Task: estimate the DFT-LDA result for the (100) facet of SnSiO₄ (space group #31) (5.9 Å slab).
Answer: calculated Eg 1.6 eV

Task: estimate the PET-OMat-S+D3(BJ) (machine-learned potential) result for MoSeTe (space group P63mc).
Answer: atomic volume 22 Å^3/atom

Task: estimate the mBJ result for a N-on-O substitution in zinc oxide (ZnO) (space group #44) (doped with 25% nitrogen and biaxially strained by -4.5% in the (110) plane).
Answer: maximum spin magnetic moment on a single atom 0.492 Bohr magnetons

Task: estimate the MACE-MPA-0 (machine-learned potential) result for the (112̄0) facet of tantalum tungsten nitride (TaWN₂) (space group #156) (9.2 Å slab).
Answer: surface energy per unit area 1.0 J/m²